With vdW-DF2, we obtain for HfCp2Me2 adsorbed on TiN(111), with a full layer of O in the places of the next N (molecular adsorption, coverage 1.08 nm⁻²) (remark: an idealized termination; a bond of the surface opens) a shortest bond from adsorbate C to surface Ti of 2.35 Å.
Calculations on AlEt3 adsorbed on bare anatase TiO2(101) (molecular adsorption, coverage 0.86 nm⁻²) with r²SCAN+rVV10 (remark: at best metastable, as a reacted form is lower in r2SCAN+rVV10) yield a shortest bond from adsorbate C to surface Ti of 2.46 Å, a shortest bond from adsorbate H to surface Ti of 2.20 Å, a shortest bond from adsorbate Al to surface O of 1.82 Å and a largest change in Al-C bond length on adsorption of 0.142 Å.